compound & space group & case & functional & remark & result \\
\hline
Ti$_2$GeO$_6$ & C2 & - & PBE & - & elastic Debye temperature θ$_D$ 293.3 K \\
MnZnSeTe & P3m1 & - & PET-OMat-S (machine-learned potential) & not the ground state & enthalpy of formation -0.25 eV atom⁻¹ \\
ordered PtGe$_{0.5}$Si$_{0.5}$ & P2$_1$ & - & r2SCAN & doubtful: it includes the strain energy of another functional's geometry & enthalpy of formation -0.39 eV atom⁻¹ \\
Pb$_2$SnTiO$_6$ & Amm2 & - & PW91 & - & calculated lowest direct bandgap 1.988 eV \\
magnesium tantalate (MgTa$_2$O$_6$) & P4$_2$/mnm & - & PBEsol & - & electron band mass 1.65 m_0 \\
ordered In$_{0.25}$Ga$_{0.75}$Te$_{0.25}$Se$_{0.75}$ & P3m1 & -0.75% biaxial strain in the (0001) plane & r2SCAN+rVV10 & - & volume per atom 26.9 Å³ per atom \\
ζ-Fe2N-type ditungsten carbide & - & - & PET-OMAD-S (machine-learned potential) & - & volume per atom 12.3 Å³ per atom \\
InGa2As2Sb & Imm2 & - & PBEsol & - & a 4.190 Å; lattice constant b 12.66 Å; lattice parameter c 5.943 Å; ρ 5.538 g/cm^3; nearest-neighbor distance averaged over all atoms 2.516 Å; minimum distance from Sb to its nearest neighbors 2.637 Å \\
ZnZrI$_6$ & R3 & - & LDA & - & harmonic average of the effective mass of holes over crystal directions 0.498 m_0 \\
Cs$_2$SiS$_4$ & C2/m & on the lattice of Cs2SiSe4 & PBEsol & - & nearest-neighbor distance averaged over all atoms 2.515 Å; first-shell ⟨d⟩ at the S site 2.132 Å \\
Pb2Sn4S3Se3 & P2/m & -1.6% biaxial strain in the (001) plane & PBE & - & volume per atom 27.0 Å³ per atom \\
YScGaN$_3$ & P3m1 & -1.5% biaxial strain in the (0001) plane & PET-OMat-S+D3(BJ) (machine-learned potential) & - & E$_{strained}$ − E$_{unstrained}$ 6.869 meV per atom; average in-plane stress (tensile positive) -6.542 GPa \\
manganese nickel nitride (Mn$_3$NiN) & Pm$\bar{3}$m & -0.75% uniaxial strain along [001] & PBEsol & - & spin polarization P close to the Fermi level 5.29 %; largest local magnetic moment (spin contribution) 1.831 μ_B; E$_{strained}$ − E$_{unstrained}$ 0.617 meV per atom; tension-positive uniaxial stress -1.953 GPa \\
HfTi$_3$VN$_5$ & R3m & - & SevenNet-l3i5 (machine-learned potential) & - & volume per atom 9.8 Å³ per atom \\
Mo$_2$CrN$_3$ & P$\bar{6}$m2 & - & PBEsol & - & enthalpy of formation -0.59 eV atom⁻¹ \\
Hg$_2$BiBr & R$\bar{3}$m & at 6 GPa & PBE & - & a 4.098 Å; ρ 10.62 g/cm^3; nearest-neighbor distance averaged over all atoms 2.994 Å; minimum distance from Hg to its nearest neighbors 2.981 Å; largest Hg–ligand distance in the first coordination shell 3.033 Å; dilatation ΔV/V -13.77 % \\